First-principles data

r2SCAN+rVV10 predicts that AlB2P3O12 in Cc has an ε(0) of 3.8.
r2SCAN+rVV10 predicts that monoclinic LiHgBS3 in No. 9 has an ε(0) of 11.7.
r2SCAN gives tetragonal NaV2ReO9 (sodium vanadium rhenium oxide) in No. 85 an ε(0) of 17.9.
r2SCAN predicts that Na2PtS2 in Cmc21 has an ε(0) of 10.5.
r2SCAN+rVV10 predicts that KPb2SbTe4 in R3m has an ε(0) of 70.0.
r2SCAN+rVV10 gives tetragonal KPb2Br5 (potassium lead bromide) in No. 140 an ε(0) of 28.6.
r2SCAN predicts that Rb2BaSnF6 in R3 has an ε(0) of 11.0.
r2SCAN predicts that orthorhombic cadmium niobate (Cd2Nb2O7) in No. 46 has an ε(0) of 288.8. Experiment gives Cd2Nb2O7 (cubic, Fd-3m) a static permittivity of 310 (ceramic, 298 K, small-signal, approximate).